Simulation summary

r²SCAN predicts that Ba8MgIn2 (C2/m) has a calculated energy band gap of 0.00 eV.